| crystal | space group | theory | remark | formation energy [eV per atom] |
|---|---|---|---|---|
| Ta2TiVN4 | P4mm | HSE06 hybrid DFT | doubtful: it includes the strain energy of another functional's geometry | -1.19 |
| Pt2AgGa2 | P-3m1 | LAK | doubtful: it includes the strain energy of another functional's geometry | -0.43 |
| K2ZrCl2I4 | C2/m | PET-OMat-S+D3(BJ) (machine-learned potential) | - | -1.74 |
| GaBiS2 | P2/c | r2SCAN meta-GGA | doubtful: it includes the strain energy of another functional's geometry | -0.53 |
| NaSnGaF6 | P312 | r2SCAN meta-GGA | - | -2.74 |
| Rb2CdO2 | I4/mmm | HSE06 hybrid DFT | - | -1.04 |
| ordered In0.5Ga0.5BiO4 | P-1 | HSE06 hybrid DFT | - | -1.12 |
| CaC6 | R-3m | PET-OMat-S (machine-learned potential) | - | -0.14 |